Computed values

Formula	Symmetry	Theory	Volume per atom [Å³ per atom]
InSbSe	Pnma	r²SCAN+rVV10	30.4